Calculated properties

Q: What does GGA-PBEsol give for Sb substituting for Te in Cd2HgSeTe2 in C2 (1 in 8)?
A: The substitutional energy is 1.03 eV.